Calculated properties

Crystal, Symmetry, Functional, D(E) averaged from about 0.2 eV below to about 0.2 eV above EF [states/eV per atom]
Lu6TeSSe, "Cm, #8", WC, 0.730
MoRuCoSi3, "Pmm2, #25", HSEsol, 0.307